Calculations on Sb migration by the vacancy mechanism in NbN (P-6m2) (on Nb's site, paired with a vacancy of Nb, rich limits set by the pure elements or spontaneous vacancies, ignoring other compounds) with r2SCAN (remark: this method missed its lab check; diffusion in real samples may be far faster) yield an activation energy of diffusion with equilibrium vacancies, Nb-rich of 6.43 eV and an activation energy of diffusion with equilibrium vacancies, N-rich of 3.78 eV.
Calculations on Bi_As at the Ga core of the 30° Shockley partial dislocation in GaAs (gallium arsenide) (F-43m) (Burgers vector 1/6⟨112⟩, line along ⟨110⟩, glide plane (111), core structure: glide set, with its core atoms paired along the line, one defect per 16.0 Å of line) with r2SCAN (remark: this method missed its lab check in Si) yield a segregation energy to the dislocation with E_F at VBM + 0.18 eV, sign chosen so that positive means attraction of 0.36 eV and a segregation energy to the dislocation with E_F at VBM + 0.88 eV, sign chosen so that positive means attraction of 0.36 eV.